First-principles data

HISS predicts that tetragonal GeSSc in P4/nmm, tetragonal (lattice parameters set to YGeS values) has an average DOS within approximately ±0.2 eV of the Fermi level of 0.261 states/eV per atom. HSE06 hybrid DFT gives trigonal AlMgSn2Y in P3m1, trigonal (lattice parameters set to MgYAlGe2 values) an average DOS within approximately ±0.2 eV of the Fermi level of 0.147 states/eV per atom. DFT (PBEsol) gives Ga3AlN2Sb2 in Cmm2 (on the lattice of Ga3AlN2As2) an average DOS within approximately ±0.2 eV of the Fermi level of 0.335 states/eV per atom. r²SCAN-L gives trigonal Al2BaHg2Mg in P-3m1, trigonal (lattice parameters set to BaMgAu2Al2 values) an average DOS within approximately ±0.2 eV of the Fermi level of 0.424 states/eV per atom. DFT-LDA gives hexagonal AgC2Pd in P6_3/mmc, hexagonal an average DOS within approximately ±0.2 eV of the Fermi level of 0.498 states/eV per atom. DFT (PBEsol) gives hexagonal BSb2Ti6 in P-62m, hexagonal an average DOS within approximately ±0.2 eV of the Fermi level of 0.479 states/eV per atom, a shear modulus (VRH average) of 81.94 GPa, a VRH Young's modulus of 204.8 GPa, a C11 of 250.4 GPa, a C12 of 91.49 GPa and a C13 of 86.38 GPa. HSE06 hybrid DFT gives rhombohedral Al4CuIr2 in R-3m, rhombohedral an average DOS within approximately ±0.2 eV of the Fermi level of 0.175 states/eV per atom, a shear modulus (VRH average) of 79.79 GPa, a VRH Young's modulus of 207.3 GPa, a C11 of 307.6 GPa, a C12 of 138.3 GPa and a C13 of 93.08 GPa. HSE06 hybrid DFT gives tetragonal InSc2Zn in P4/mmm, tetragonal (+2.25% [100]/[001] shear strain) an average DOS within approximately ±0.2 eV of the Fermi level of 0.499 states/eV per atom, a Fermi velocity averaged over the Fermi surface of 4.206 10⁵ m/s, an E_strain of 2.576 meV/atom and a tangential stress of 1.784 GPa.